PW6B95-D3(BJ) on a saddle from the learned potential OrbMol-v2 gives the gas-phase ligand exchange Ti(N(CH3)2)2Cl2 + Zn(C2H5)2 → Ti(N(CH3)2)2(C2H5)Cl + Zn(C2H5)Cl (remark: not checked against measurements; DFT didn't confirm this saddle) a transition-state electronic energy relative to the separated reactants (singlet path) of -24.6 kJ/mol.

PW6B95-D3(BJ) on a saddle from the learned potential OrbMol-v2 gives IrF<sub>6</sub> + Al(N(CH<sub>3</sub>)<sub>2</sub>)3 → Ir(N(CH<sub>3</sub>)<sub>2</sub>)F<sub>5</sub> + Al(N(CH<sub>3</sub>)<sub>2</sub>)2F (ligand exchange, gas phase) (remark: not checked against measurements; DFT didn't confirm this saddle; strong spin-orbit coupling is left out) a transition-state electronic energy relative to the separated reactants (quartet path, step 1 of 2) of -319.5 kJ/mol and a transition-state electronic energy relative to the separated reactants (quartet path, step 2 of 2) of -309.4 kJ/mol.

PW6B95-D3(BJ) on a saddle from the learned potential OrbMol-v2 predicts that the gas-phase oxygen transfer Ru(CH3)Cp(CO) + N2O → RuO(CH3)Cp(CO) + N2 (remark: not checked against measurements; DFT didn't confirm this saddle; a far lower saddle may exist) has a transition-state electronic energy relative to the separated reactants (triplet path, step 2 of 2) of 61.4 kJ/mol.

r2SCAN-D4 on a saddle from the learned potential OrbMol-v2 gives the protolytic elimination of HF from PtF<sub>6</sub> + CH<sub>3</sub>SH to form Pt(CH<sub>3</sub>S)F<sub>5</sub> in the gas phase (remark: not checked against measurements; DFT didn't confirm this saddle; strong spin-orbit coupling is left out) a transition-state electronic energy relative to the separated reactants (triplet path, step 1 of 2) of -142.6 kJ/mol.